Calculated properties

ZnS (100) (F-43m)/SrO2 (001) (I4/mmm) by r²SCAN+rVV10 → work of separation 0.45 J/m², shortest distance across 2.14 Å, interface dipole 1.42 eV
P-6m2 NbN(10-11) on I4/mmm TiGa3(001) by r²SCAN+rVV10 → work of separation 3.61 J/m², shortest distance across 2.23 Å, contact potential -0.76 eV
HfSiO4 (100) (I41/amd)/CdS (10-10) (P63mc) by r²SCAN+rVV10 → work of separation 0.45 J/m², shortest distance across 2.41 Å, interface dipole -0.69 eV
Pd13Te3 (100) (Fd-3m)/NaMgAs (001) (P4/nmm) by r²SCAN+rVV10 (remark: this method failed a lab check: work of separation) → work of separation 1.35 J/m²
MoO2 (10-1) (P21/c)/Zr3AlN (001) (Cmcm) by r²SCAN+rVV10 → work of separation 2.99 J/m², shortest distance across 1.93 Å, contact potential 1.23 eV
Sr3P4 (010) (Fdd2)/ZnS (110) (F-43m) by r²SCAN+rVV10 → work of separation 0.94 J/m², shortest distance across 2.34 Å, interface dipole -1.16 eV
InSe (0001) (R3m)/Ar (111) (Fm-3m) by r²SCAN+rVV10 → work of separation 0.11 J/m², shortest distance across 3.84 Å, interface dipole 0.05 eV
Im-3m Cs(111) on Cmce Ga(100) by r²SCAN+rVV10 → work of separation 1.01 J/m², shortest distance across 3.62 Å, contact potential -2.47 eV